Simulation summary

Compound, Space group, System, Method, γ_surf [J m⁻²]
Sr2ZnGe2O7, P-421m, "(100) surface, ending in half a plane of ZnO over O", r2SCAN, 1.2
La₂ZnSnO₆ (lanthanum zinc tin oxide), R-3, "(0001) slab, a half layer of Zn termination above LaO₃", r2SCAN, 1.0
Ca1 Ge2 O5(100) surface, P-1, O termination above Ca, r2SCAN, 1.1
Ge1 S7 Sb4(101) surface, P2₁/m, a half layer of S termination above a half layer of S and SbS, r2SCAN+rVV10, 0.3